crystal, symmetry, system, theory, remark, result
phosphosilicate glass with one P to eight Si (modelled as Si32P4O74), -, "one Ar atom, at one cell's lowest site, centred 3.13 Å from the nearest atom of the undisturbed glass, closest contact Ar to O 3.17 Å", r²SCAN+rVV10, not checked against measurements; the glass is a bond-switching model, "solution energy (relative to the free gas, negative if bound) -0.25 eV; ZPE term in the dissolution energy 0.01 eV"
monoclinic Os₃Ca₂B₅, "C2, no. 5", "crystal structure from r²SCAN, cell edges b, c, a in order of increasing length", PBEsol + Boltzmann transport with a constant mean free path, not checked against measurements, transverse orbital magnetoresistance Δρ/ρ at Bλ = 100 T nm (averaged over three axes) 0.65 %; transverse orbital magnetoresistance Δρ/ρ at Bλ = 1000 T nm (averaged over three axes) 23 %; three-axis-averaged longitudinal orbital magnetoresistance at Bλ = 100 T·nm 0.61 %; three-axis-averaged longitudinal orbital magnetoresistance at Bλ = 1000 T·nm 26 %
gaseous GaI3⁻, -, "doublet, anion of: gallium triiodide", ωB97X-D3(BJ), -, harmonic vibrational frequency of mode 1 of 6 (ascending order) 49 cm^-1; harmonic vibrational frequency of mode 2 of 6 (ascending order) 49 cm^-1; harmonic vibrational frequency of mode 3 of 6 (ascending order) 74 cm^-1; harmonic vibrational frequency of mode 4 of 6 (ascending order) 180 cm^-1; harmonic vibrational frequency of mode 5 of 6 (ascending order) 222 cm^-1; harmonic vibrational frequency of mode 6 of 6 (ascending order) 222 cm^-1
"NH₂/NH-terminated β-Si₃N₄(0001) (6.0 NH₂ nm⁻², 6.0 NH nm⁻²)", -, "reaction N-H* + SiH3(NSi2H6) → N-SiH2(NSi2H6)* + H2 (first ligand exchange), A = 1.50 nm² per surface cell", ωB97M-V//r²SCAN+rVV10, not checked against measurements; includes a rearrangement after desorption, E_des of the gaseous product -0.05 eV
Ruddlesden-Popper Sr₂TiO₄ with Sr-site Ba substitution (x = 4/4 per formula unit), -, "lowest arrangement found, stress-free, space group P4/nmm, the ideal Ruddlesden-Popper cell's axes a ≤ b, single domain at 0 K and fixed strain", GGA-PBEsol, the same calculation in r2SCAN+rVV10 missed its lab check, differential permittivity along b averaged over fields from −1 to +1 MV/cm 123; b-axis polarization induced by an electric field of 1 MV/cm 10.82 μC/cm²; energy stored per unit volume in a 1 MV/cm field parallel to b 4.36 J/cm³
wurtzite AlN with Lu on 50% of the cation sites, -, "stress-free, one quasi-random Al24Lu24N48 cell, lowest unconstrained path found for polarization reversal in 48 formula units", r²SCAN+rVV10, -, transition-state cell volume normalized per cation site 26.03 Å3; transition-state c/a ratio 1.406; calculated bandgap energy (at the transition state) 2.2 eV
interstitial H in amorphous InGaZnO4 of low density (5.24 g/cm³), -, mean over sites, HISS, "a learned potential made the glass; leaves out levels buried in the valence band, so may be too shallow", position of the filled H Kohn–Sham state relative to the CBM at charge -1 -2.87 eV
"dissociative attachment of a free electron to SiHBr (gas phase, products SiH⁻ and Br)", -, -, B2GP-PLYP-D3(BJ)//ωB97X-D3(BJ), not checked against measurements, thermodynamic threshold energy at 0 K 2.55 eV
Si₄₄N₆₂H₂₆ model of a-SiN:H with 20% hydrogen content, -, "one NH3 molecule, min.-energy site, 1 cell, d(center–nearest atom) = 2.24 Å in pristine glass, min. contact d(N···Si) = 1.83 Å", r²SCAN on r²SCAN+rVV10 geometries, "not checked against measurements; the glass is a bond-switching model; bonds of the glass change; for the intact gas, which may also react with the glass", "solution energy (relative to the free gas, negative if bound) -0.86 eV"
V_Ge near the SiO₂/Si₀.₇₅Ge₀.₂₅(001) interface with Si₀.₇₅Ge₀.₂₅ coherently strained to Si, -, "0.5 Å into the Si0.75Ge0.25 from interface 1, at a site bonded to 1 Ge + 3 Si, Fermi level at the VBM of Si0.75Ge0.25, against Ge", HSE, one site in one model; includes a wider rearrangement of the stack; a lower state of another sort isn't counted; not checked against measurements, defect formation energy in charge state -2 3.61 eV
gas-phase reaction ZnMe(nPr) → ZnHMe + propene, -, -, ωB97M-V//PBE0-D3(BJ), not checked against measurements, ΔH_298K for the reaction 89.7 kJ mol⁻¹; Gibbs free energy of reaction at 298 K and 1 bar 48 kJ mol⁻¹; Gibbs free energy of reaction at 500 K and 1 bar 18 kJ mol⁻¹; Gibbs free energy of reaction at 700 K and 1 bar -12 kJ mol⁻¹
two-atom system of uncharged Tc and Cd in free space, -, "lowest electronic state found, classical scattering, repulsive part of the potential, Cd projectile on a stationary Tc target, lab-frame energy", scalar-relativistic r²SCAN, not checked against measurements, −(1/N)(dE/dx)_n at E = 215 eV 547 eV Å²; −(1/N)(dE/dx)_n at E = 644 eV 1030 eV Å²; −(1/N)(dE/dx)_n at E = 2148 eV 1960 eV Å²; −(1/N)(dE/dx)_n at E = 6445 eV 3230 eV Å²
gas-phase reaction Rh(allyl)(C2H4)2 → Rh(allyl)(C2H4) + C2H4, -, -, CCSD(T)//PBE0-D3(BJ), not checked against measurements, bond strength as the dissociation enthalpy at T = 298 K 129.9 kJ mol⁻¹
baddeleyite (ZrO₂), -, "Cd on the Zr site (Cd_Zr), charge -2, atom: O with 2 Zr at 1.97 to 2.07 Å and 1 Cd at 2.20 Å, 2.2 Å from the defect", PBEsol ΔSCF on r²SCAN geometries, such values missed their lab check, O 1s binding energy shift with respect to the corresponding site in the pristine bulk -0.77 eV; O 1s XPS chemical shift vs. the mean of all oxygen sites in the defect-free crystal -0.99 eV
clean ruthenium (0001) surface, -, "reaction HfCp(OMe)3 → C8H13HfO3* + H* (by C-H scission; HfCp(OMe)3 = (cyclopentadienyl)trimethoxohafnium) at a full inhibitor layer of (dimethylamino)trimethylsilane (bound by SiMe3(NMe2) → SiC5H14N* + ½ H2; 1.9 per nm²), less one molecule per cell,, lateral cell area 1.57 nm², under 10 Pa of gas", transition-state theory on r²SCAN+rVV10, not checked against measurements; an unconfirmed saddle; assumes that the H is carried off; with estimated vibrations, "log10 of net reaction events per site per second at 150 °C, disregarding competing reactions 4.1; log10 of net reaction events per site per second at 250 °C, disregarding competing reactions 4.1; log10 of net reaction events per site per second at 350 °C, disregarding competing reactions 4.1"
tetragonal NiNb₄Si, "P4/mcc, no. 124", relaxed using the r2SCAN functional, GGA-PBEsol, -, G/A (ballistic) across (001) 0.633 ×10¹⁵ S/m²; G/A (ballistic) across (100) 0.397 ×10¹⁵ S/m²; G/A (ballistic) across (110) 0.407 ×10¹⁵ S/m²; G/A (ballistic) across (101) 0.563 ×10¹⁵ S/m²; G/A (ballistic) across (111) 0.528 ×10¹⁵ S/m²